Relaxed structures from a DFT study of the aqueous cleavage of the Si-N bond of Si(NH2)2F-NHSiH3 (a cluster model of silicon nitride) by water (helped by H2PO4⁻); 3 further explicit waters

They can include metastable forms and fragments. Learned potentials proposed many of the starting structures.

An intermediate (1 F, 18 H, 3 N, 8 O, 1 P and 2 Si atoms, charge -1, singlet), relaxed in B3LYP-D4 in a continuum of water:
33
pbc="F F F"
N -1.268 2.367 0.953
Si -0.08 2.233 -0.297
N 1.151 1.445 0.976
F -1.175 2.853 -1.459
N 0.016 0.673 -1.267
Si -0.451 0.687 -3.006
O -0.258 -4.47 1.153
O -1.439 -1.199 -0.148
P -1.481 -1.224 1.385
O -2.546 -0.074 1.837
O -0.131 -0.816 1.99
O -2.024 -2.528 1.94
O 1.782 -2.455 1.089
O 1.109 3.335 -0.68
O 2.5 -0.722 -0.896
H -0.964 2.49 1.918
H -2.064 2.974 0.764
H 2.04 1.163 0.552
H 1.387 2.098 1.73
H -0.619 -0.081 -0.781
H 0.039 -0.601 -3.547
H -1.919 0.753 -3.113
H 0.22 1.806 -3.694
H -0.94 -3.805 1.439
H 0.864 3.974 -1.365
H 0.958 0.228 -1.182
H 0.73 0.591 1.417
H -0.581 -4.805 0.303
H 1.232 -3.257 0.965
H 2.755 -1.184 -1.707
H 1.123 -1.813 1.474
H 2.257 -1.437 -0.251
H -2.221 0.805 1.51
